DFT results

gas-phase silylation Co(Me-amd)2 + SiH4 → Co(Me-amd)(SiH3) + HMe-amd, HMe-amd: N,N'-dimethylacetamidine, Me-amd: N,N'-dimethylacetamidinate by ωB97X-D3(BJ) -> length of the reacting Co–N bond in the first reactant 2.03 Å, Mayer's bond order for the reacting cobalt-nitrogen bond in the first-listed reactant 1.08, q_Hirshfeld(Co) in the first reactant 0.37 e, separation between the H and Si atoms of the second reactant's reacting bond 1.48 Å, Mayer bond order (MBO) of the reactive H–Si bond in the second reactant 0.96